DFT results

According to HSE06, rock-salt MgO has a computed largest energy gap near the Fermi level of 6.480 eV and a computed HOMO-LUMO energy gap ΔEHL of 6.480 eV. In experiments on it, the band gap is 7.83 eV. According to PBEsol, the (110) surface of CrCo2Al in Fm-3m (8.0 Å film) (remark: doubtful) has an electronic DOS in a window of about ±0.2 eV centered on the Fermi energy of 1.133 states/eV per atom, a DOS spin polarization near EF of 52.75 % and a largest single-site spin moment (m_max) of 1.943 μ_B. According to r2SCAN, the (0 1 0) facet of PtCoGeSi in Pmc2_1 (12.1 Å film) has a ⟨dNN⟩ of 2.301 Å, a geometric slab thickness excluding atomic radii of 10.63 Å and a shortest interatomic distance of 2.255 Å. At the PBE level, the (0001) facet of α-quartz GeO2 in P3_221 (9.6 Å film) shows an IP of 8.26 eV. At the PBEsol level, FeSbAs in Pmn2_1 (remark: doubtful) shows an electronic DOS in a window of about ±0.2 eV centered on the Fermi energy of 0.376 states/eV per atom. At the MACE-MPA-0 (machine-learned potential) level, Tl3AsSeS2 in Cm shows an E_f of -0.32 eV atom⁻¹. At the PBEsol level, the (110) surface of rock-salt LuS in Fm-3m (11.3 Å film) shows a ⟨dNN⟩ of 2.615 Å, a geometric slab thickness excluding atomic radii of 9.557 Å and a shortest interatomic distance of 2.551 Å. According to PET-OMat-S (machine-learned potential), Mo2WSi6 in C222 has an E_f of -0.39 eV atom⁻¹. According to PBE, TiZrHf2O8 in I-4 has a computed band gap Eg of 3.44 eV. According to LDA, the (1 1 0) facet of chalcopyrite MgGeAs2 (6.3 Å film) has an EA of 4.76 eV. At the PBEsol level, AlFeO3 in R32 shows a unit-cell parameter a of 4.885 Å and a cell length c of 13.31 Å. According to PET-OMat-S (machine-learned potential), Cd2SeTe in P3m1 has a V/N of 33.1 A^3/atom. According to r2SCAN+rVV10, ordered Hf0.75Ti0.25O2 in Immm has a computed band gap Eg of 3.01 eV. According to LDA, the (11-20) facet of Ga2AsBi in P3m1 (6.5 Å film) has an IP of 4.74 eV. According to PBEsol, Pt2Rh in P-3m1 (under +1.5% of biaxial strain in the (0001) plane ({111} on the underlying cubic axes)) has an electronic DOS in a window of about ±0.4 eV centered on the Fermi energy of 1.674 states/eV per atom. According to MACE-MPA-0 (machine-learned potential), NbTaLi16P8O in R3 has a G_Hill of 30.08 GPa, an isotropic Young's modulus in the Voigt–Reuss–Hill (VRH) scheme of 74.92 GPa, a highest Gamma-point phonon wavenumber of the calculated cell of 428.5 cm⁻¹, a mixing energy relative to Li16Ta2P8O and Li16Nb2P8O in the R-3 structure of 0.002 meV atom⁻¹, a Poisson's ratio (Voigt–Reuss–Hill average) of 0.245 and a longitudinal sound speed in the polycrystalline material of 5.974 km s⁻¹. According to PBE, ordered AlP0.5As0.5 in Pm has an E_f of -0.55 eV atom⁻¹. At the PBEsol level, Ti2NbHfO8 in Cmm2 shows a magnetic moment per atom of 0.07 Bohr magnetons per atom. At the rev-vdW-DF2 level, MnP2GeSe6 in C2 shows a mean interlayer spacing ⟨d⟩ of 6.705 Å. According to PBEsol, the (0001) facet of In2S3 in R-3c (8.8 Å film) has a ⟨dNN⟩ of 2.572 Å, a geometric slab thickness excluding atomic radii of 6.018 Å and a shortest interatomic distance of 2.509 Å. According to PBE, a neutral As self-interstitial in Zn4RbAs3 in P4/mmm (32-atom cell, from the pure elements) has a formation energy E_f of 1.58 eV. According to PBE, the (1 0 0) facet of CoW2B2 in Immm (4.7 Å film) (remark: doubtful: it includes the strain energy of another functional's geometry) has a surface formation energy of 4.19 J/m². At the AM05 level, NiRu2 in P-3m1 shows a V/N of 12.5 A^3/atom. At the PBE level, a neutral vacancy on the N sublattice (site 2 of 2) in beta-Nb2N in P-31m (27-atom cell) shows an electronic DOS in a window of about ±0.4 eV centered on the Fermi energy of 0.501 states/eV per atom.